DFT results

transition-state theory on optB88-vdW//r2SCAN+rVV10 (no better than guessing on published processes) predicts that the initial uptake of SiH4 with no inhibitor on bare Si(100) in the p(2×2) buckled-dimer reconstruction relative to OH-terminated amorphous Al2O3 (7.2 groups/nm²) (gas-phase precursor at a pressure of 10 Pa) (remark: r2SCAN+rVV10 missed its lab check on sticking probabilities; first steps on ideal surfaces, not a film's selectivity; one patch of a glass that a learned potential made; the slab has a lower form; this approach missed its lab check on selectivity; uptake on Al2O3 is rough) has a log10 S at 400 °C (S being the uptake rate on bare Si divided by that on Al2O3) of 3.0 and a log10 S at 500 °C (S being the uptake rate on bare Si divided by that on Al2O3) of 2.5.